Computed values

LDA predicts that HfV$_8$MoW$_2$ (No. 156) (remark: doubtful: it includes the strain energy of another functional's geometry) has a mixing enthalpy with respect to P3m1 HfV$_8$W$_3$ and P3m1 HfV$_8$Mo$_3$ of 0.170 meV/atom.
PET-OMat-S (machine-learned potential) predicts that Sr$_2$Zn$_3$InGe$_4$ (No. 115) has a Hill-averaged shear modulus G$_H$ of 19.82 GPa, a Young's modulus (Voigt–Reuss–Hill average) of 52.51 GPa, a c$_{11}$ of 63.96 GPa, a c$_{12}$ of 46.62 GPa, a c$_{13}$ of 35.74 GPa and a c$_{33}$ of 86.49 GPa.